Calculated properties

Task: estimate the PBEsol+D3(BJ) result for a neutral Sb vacancy in NaLi2Sb in Fm-3m (32-atom cell) (remark: doubtful: the moment doesn't fit the electron count, so bands are partly filled on this k-mesh).
Answer: net μ_spin per cell 0.556 Bohr magnetons and largest atomic spin magnetic moment 0.042 Bohr magnetons

Q: What does PBEsol give for a neutral Ga vacancy (site 2 of 2) in BaGa2SiSe6 in P1 (30-atom cell)?
A: The net μ_spin per cell is 1 Bohr magnetons and the largest atomic spin magnetic moment is 0.297 Bohr magnetons.